Q: What does r²SCAN give for Bi2 F7 Rb1 [C2/m]?
A: The calculated least direct gap is 4.95 eV.